Computed values

DFT (r2SCAN) gives Ag2GeRaS4 in I-42m, no. 121 a V/N of 24.5 Å^3/atom. DFT (r2SCAN) predicts that KMoS2 in P-1, no. 2 has a V/N of 19.5 Å^3/atom. hybrid DFT (HSE06) predicts that CaMoN2 in P63mc has a theoretical Eg (direct) of 1.67 eV. DFT (r2SCAN) gives As2Cs2Ni in Cmcm, no. 63 a V/N of 33.1 Å^3/atom. r²SCAN linear response, Monte Carlo predicts that cobalt monosulfide in F-43m, no. 216 has a Néel temperature from linear-response theory of 88 K. In experiments on CoS (P63/mmc), the Néel temperature is 358 K. DFT (r2SCAN) predicts that IrMnNi2 in P4/mmm, no. 123 has a highest magnetic moment on any atom of 3.45 μ_B, a Js of 1.13 T, a magnitude of the spin polarization at the Fermi level of 27 % and an energy change from FM to the most stable non-FM ordering of 20 meV per magnetic atom. r²SCAN+rVV10 gives FePa2Sb4 in P-4m2, no. 115 a highest magnetic moment on any atom of 2.07 μ_B, a Js of 0.00 T, a magnitude of the spin polarization at the Fermi level of 0.0 % and an energy change from FM to the most stable non-FM ordering of -19.9 meV per magnetic atom. r²SCAN+rVV10 predicts that Br6CsLiW in Pmmm, no. 47 has a highest magnetic moment on any atom of 1.22 μ_B, a Js of 0.00 T and an energy change from FM to the most stable non-FM ordering of -59 meV per magnetic atom. DFT (r2SCAN) predicts that Hg7Pm in Fm-3m, no. 225 has a heat of formation of -0.17 eV atom⁻¹. DFT (PBE) predicts that tetragonal F6InKRb2 has a crystallographic density Dx of 3.68 g cm⁻³, a formation energy with respect to competing phases of -33 meV/atom and a cohesive energy of 3.90 eV atom⁻¹. r²SCAN+U gives Ca3CoO12Tc4 in Pm, no. 6 a highest magnetic moment on any atom of 2.55 μ_B. DFT (r2SCAN) predicts that Cu3PS4 in I-42m has a modulus of rigidity of 37.5 GPa and a Young's modulus of 98.5 GPa. DFT (r2SCAN) predicts that B2 RuV has a heat of formation of -0.31 eV atom⁻¹. DFT (r2SCAN) predicts that kyawthuite (bismuth antimonate) has a theoretical E_gap of 3.36 eV. DFT (r2SCAN) gives Ge3Mg2Mn2Sr2 in I4mm, no. 107 a maximum altermagnetic spin splitting of 0.34 eV, a mean altermagnetic band splitting of 0.084 eV and an altermagnetic (AM) stabilisation energy ΔE = min(E_non-AM) − min(EAM) of 0.0 meV per magnetic atom. r²SCAN+rVV10 predicts that ordered Rb0.5K1.5PdC2 in Pm, no. 6 has a V/N of 24.0 Å^3/atom. r²SCAN+U+rVV10 gives Cl5FMn3 in P-1, no. 2 a crystallographic density Dx of 3.27 g cm⁻³ and a formation energy with respect to competing phases of 52 meV/atom. r²SCAN+rVV10 gives rubidium dibromoiodide in Pa-3, no. 205 a heat of formation of -1.07 eV atom⁻¹. DFT (r2SCAN) predicts that SrAgSF in P4/nmm has a net magnetic moment μ of 0.00 μB per atom. DFT (r2SCAN) gives Ni2(BO3)(CO3) in P2/c a theoretical E_gap of 0.00 eV. DFT (r2SCAN) predicts that cobalt metaborate in Pc, no. 7 has a heat of formation of -2.14 eV atom⁻¹. DFT (PBE) gives AgCr2S3Cl in R-3m a V/N of 19.6 Å^3/atom. DFT (r2SCAN) gives CaGdZr3N5 in R3m (remark: the magnetic order is undecided) a net magnetic moment μ of 0.70 μB per atom. DFT (r2SCAN) gives C4NbTa2U in R-3m, no. 166 a V/N of 12.0 Å^3/atom.